Computed values

SrPdZn2 (R-3m) | DFT-r2SCAN | unscreened intraband plasma energy 5.55 eV | smallest eigenvalue of the unscreened plasma frequency tensor 3.07 eV | first (lowest) plasmon energy 7.03 eV | plasmonic quality factor −ε1/ε2 at 633 nm 1.4 | solar absorptance at zero transmittance 33 % | visible light transmittance of a 10 nm film 53 %
C15 Laves phase GdRu2 | DFT-r2SCAN | unscreened intraband plasma energy 4.81 eV | first (lowest) plasmon energy 10.23 eV | plasmonic quality factor −ε1/ε2 at 633 nm 0.42 | solar absorptance at zero transmittance 33 % | visible light transmittance of a 10 nm film 16 % | interband ε2 averaged over 800–2500 nm 47